GGA-PBEsol predicts that LaRhF₆ (R3̄) (on the lattice of YRhF6) has a low-frequency dielectric constant of 7.0.
HSE06 gives BaMgCd (P-6m2) (on the lattice of BaMgAg) a DOS within ~0.2 eV of E_F of 0.883 states/eV per atom and a mean carrier speed at the Fermi energy of 4.707 10⁵ m/s.
GGA-PBEsol predicts that CGe₂Si₂ (R3m) has a formation enthalpy of 0.39 eV/atom.
GGA-PBEsol predicts that LaRhPb₃ (I4mm) has a computed bandgap of 0.00 eV.